Calculations on the initial uptake of (cyclopentadienyl)tris(dimethylamido)hafnium with no inhibitor on bare Cu(111) versus 4H-SiC(0001), with one H on each top Si atom (precursor partial pressure 10 Pa) with transition-state theory on r²SCAN+rVV10 (no better than guessing on published processes) (remark: this method missed its lab check on sticking probabilities; first steps on ideal surfaces, not a film's selectivity; this approach missed its lab check on selectivity; uptake on Cu(111) may be too high; uptake on H-terminated SiC is rough) yield a log10 of the uptake rate on Cu(111) over that on H-terminated SiC (150 °C) of 24.2, a log10 of the uptake rate on Cu(111) over that on H-terminated SiC (250 °C) of 21.0 and a log10 of the uptake rate on Cu(111) over that on H-terminated SiC (350 °C) of 18.3.